Calculated properties

MGGAC run on MoAs2 in C2/m finished: density of states within about 0.2 eV of the Fermi level = 0.323 states/eV per atom
r²SCAN run on Y3Co2Ga in P4/mmm, on the lattice of Sc3Co2Ga finished: density of states within about 0.2 eV of the Fermi level = 0.572 states/eV per atom